Computed values

formula & space group & case & theory & remark & result \\
\hline
HfZrO4 & Pc & Al on Zr's site next to Sc on Hf's site, polar orthorhombic phase, Hf and Zr in alternate (001) planes, charge -1, spin 1/2, about C1 symmetry, nucleus: Hf with 7 O at 2.02 to 2.28 Å, 3.22 Å from the atom with the most spin & PBEsol on HSE06 geometries & this charge is never the stable one; the isotropic part lacks core polarization & ¹⁷⁷Hf isotropic hyperfine parameter a$_{iso}$ -2.30 MHz; ¹⁷⁷Hf anisotropic hyperfine parameter b (A∥ = a + 2b) 0.16 MHz \\
a 6-atom Sn cluster on Si(111), with one H on each top Si atom & - & lowest form found, unreacted with the surface & PBEsol & the same calculation in r2SCAN+rVV10 missed its lab check; the intact adatom is only metastable; rests on an intact structure that is metastable against reacting with the surface; a cluster changed between flat and heaped in this method; the flat form isn't level & adatom detachment energy (one atom, final state an isolated adatom) 2.72 eV \\
aqueous Si–Si hydrolysis of the silicon model cluster Si(SiH$_3$)F$_2$–SiH$_3$ & - & model with 2 extra explicit waters, reacting associatively in pure water & r2SCAN-D4/SMD//B3LYP-D4 & this method missed its lab check & maximum Gibbs energy rise from the reactants or any minimum to a later transition state at 25 °C 85.4 kJ/mol; log10(k$_{Eyring}$/s⁻¹) per bond at 25 °C in pure water -2.2 \\
amorphous In-Ga oxide (In:Ga = 1:5) & - & O atom (neighbours Ga at 1.81 Å (which has 4 O), Ga at 1.86 Å (4 O), Ga at 1.93 Å (5 O)), defect-free, quenched sample 5 & HSE06 ΔSCF on r2SCAN geometries & not checked against measurements; a learned potential made the glass & O 1s core-level binding energy shift relative to the O average in the defect-free film 0.02 eV \\